Computed values

Within RPBE//r²SCAN+rVV10, the etch step (*N)3Si(NH2) + HCl(g) → (*N)3SiCl + NH3(g) (HCl replacing NH2) on a-Si₃N₄ surface model with 4.3 NH₂ sites and 4.3 NH sites per nm² (scission of the 1.73 Å bond at the Si with starting Si-N bonds of 1.73, 1.73, 1.79 and 1.79 Å, in-plane cell area 1.16 nm²) (remark: r2SCAN+rVV10 missed its lab check on barriers; a higher saddle may lie on the way; its edge-sharing tetrahedra may be unusually reactive; one patch of a glass that a learned potential made; one site of one small amorphous model; the saddle covers only a later part of the step; the surface is metastable, as it has a lower form) is found to have a transition-state energy relative to the separated reactants of 0.42 eV.
The reaction Si-O + HCl → Si-Cl + H-O of one molecule with one Si-O bond in SiO₂ (amorphous, densified) (attack at the Si of one SiO4 unit, 1.65 Å bond picked for low final-state energy, leaving O shared by 2 Si with a bridging angle of 123°) was studied in rev-vdW-DF2 on r²SCAN+rVV10 geometries (remark: barely checked against measurements; the glass is a bond-switching model; probably about 0.2 eV too low, to judge by coupled cluster on molecules), where its energy of the activated complex relative to the free gas and the bare glass equals 1.18 eV and its energy barrier relative to the most stable pre-reaction complex at the bond equals 0.56 eV.
Within HSE06-D3(BJ)//r²SCAN+rVV10, the reaction Ge-H* + WF6 → Ge-WF5* + HF (ligand exchange on a hydrogen-ended surface) on H-terminated Ge(111) with one H per top-layer Ge atom (cell cross-section 1.25 nm² parallel to the surface) (remark: not checked against measurements) is found to have a transition-state energy relative to the separated reactants of 1.34 eV and an Eb,rev referenced to the adsorbed products of 0.81 eV.
The reaction Si-O + H2 → Si-H + H-O of one molecule with one Si-O bond in amorphous SiOₓ with x = 1.5 (modelled as Si44O66) (at one 1.65 Å bond picked for a low product, with the attacked Si bonded to 2 O and 2 Si, and the leaving O to 2 Si at an angle of 153° to the bond) was studied in r²SCAN on r²SCAN+rVV10 geometries (remark: barely checked against measurements; the glass is a bond-switching model; probably about 0.2 eV too low, to judge by coupled cluster on molecules), where its energy of the activated complex relative to the free gas and the bare glass equals 2.13 eV and its energy barrier relative to the most stable pre-reaction complex at the bond equals 2.00 eV.